First-principles data

When tetragonal potassium cobalt sulfide KCo<sub>2</sub>S<sub>2</sub> (space group I4/mmm) is calculated with r²SCAN, the formation energy from the elements is -0.74 eV/atom.
We ran r2SCAN+rVV10 on monoclinic AuSr<sub>6</sub>P<sub>2</sub>N (space group P2<sub>1</sub>/c) and found that its formation energy from the elements is -0.93 eV/atom.
When monoclinic lithium copper uranium selenide Li<sub>2</sub>CuUSe<sub>4</sub> (space group P2/m) is calculated with r²SCAN, the formation energy from the elements is -1.12 eV/atom.
When tetragonal Cr<sub>2</sub>NpSi<sub>2</sub>C (space group P4/mmm) is calculated with r²SCAN, the formation energy from the elements is -0.39 eV/atom.
When TiV2Pd8 (space group C2/m) is calculated with r²SCAN, the formation energy from the elements is -0.38 eV/atom.
We ran r²SCAN on hexagonal uranium germanide U<sub>5</sub>Ge<sub>4</sub> (space group P6<sub>3</sub>/mcm) and found that its formation energy from the elements is -0.38 eV/atom.
When Sr4YSe5 (space group I4/m) is calculated with r2SCAN+rVV10, the formation energy from the elements is -2.28 eV/atom.
When Sc6Co2Pt (space group Immm) is calculated with r²SCAN, the formation energy from the elements is -0.44 eV/atom.